Computed values

Formula	Symmetry	Functional	Remark	Mixing enthalpy with respect to Fm3̄m YScPd₂ and Fm3̄m LuScPd₂ [meV atom⁻¹]
YLu₂Sc₃Pd₆	Immm	optB88-vdW	doubtful: it includes the strain energy of another functional's geometry	0.518